Simulation summary

* CoSb2-type IrN2, interstitial Au atom: DFT (r2SCAN) (remark: may include the filling of a band, with the framework broken) Eb of one added Au atom -11.97 eV